Computed values

tetragonal polymorph of ZrO2 (P42/nmc), on a (111) polar-phase template at -2% epitaxial strain, each phase in its own minimum-energy orientation by GGA-PBEsol (remark: the same calculation in r2SCAN+rVV10 missed its lab check) → relative energy (polar Pca2_1 film = 0) 7.7 meV per formula unit
antipolar Pbca-Hf0.5Zr0.5O2 with 3.12% of the host cations replaced by carbon, stress-free, Zr16Hf15CO64 SQS supercell, one configuration by LDA (remark: not checked against measurements) → shortest pseudocubic lattice parameter 4.977 Å, intermediate pseudocubic lattice parameter 5.022 Å, longest pseudocubic lattice parameter 5.190 Å